{"compound": "niobium molybdenum boride (NbMoB)", "space_group": "Cmcm", "method": "DFT-r2SCAN", "shear elastic modulus [GPa]": 137, "Young's modulus of elasticity [GPa]": 349}
{"compound": "zirconium nickel silicide (ZrNi2Si2)", "space_group": "I4/mmm", "method": "DFT-PBEsol", "shear elastic modulus [GPa]": 89, "Young's modulus of elasticity [GPa]": 230}
{"compound": "chalcopyrite cadmium silicon arsenide", "method": "DFT-PBEsol", "shear elastic modulus [GPa]": 32, "Young's modulus of elasticity [GPa]": 84}
{"compound": "titanium manganese boride (Ti3MnB4)", "space_group": "Pmmm", "method": "DFT-r2SCAN", "shear elastic modulus [GPa]": 183, "Young's modulus of elasticity [GPa]": 430}
{"compound": "intermetallic V2Cu", "space_group": "P21/m", "method": "DFT-r2SCAN", "shear elastic modulus [GPa]": 68, "Young's modulus of elasticity [GPa]": 178}
{"compound": "O8SnTe3", "space_group": "Ia-3", "method": "DFT-r2SCAN", "shear elastic modulus [GPa]": 38, "Young's modulus of elasticity [GPa]": 83}
{"compound": "Y3Ni", "space_group": "Pnma", "method": "DFT-r2SCAN", "shear elastic modulus [GPa]": 20, "Young's modulus of elasticity [GPa]": 52}
{"compound": "intermetallic TiCuIn", "space_group": "P63/mmc", "method": "DFT-r2SCAN", "shear elastic modulus [GPa]": 56, "Young's modulus of elasticity [GPa]": 143}
{"compound": "intermetallic Zr2AgCd", "space_group": "P4/mmm", "method": "DFT-r2SCAN", "shear elastic modulus [GPa]": 40, "Young's modulus of elasticity [GPa]": 106}
{"compound": "barium thulium oxide (BaTm2O4)", "space_group": "Cmcm", "method": "DFT-r2SCAN", "shear elastic modulus [GPa]": 65, "Young's modulus of elasticity [GPa]": 168}
{"compound": "scandium telluride (ScTe3)", "space_group": "Cmcm", "method": "r²SCAN+D4", "shear elastic modulus [GPa]": 21, "Young's modulus of elasticity [GPa]": 54}
{"compound": "La2MgO2Se2", "space_group": "P42/nmc", "method": "DFT-r2SCAN", "shear elastic modulus [GPa]": 38, "Young's modulus of elasticity [GPa]": 96}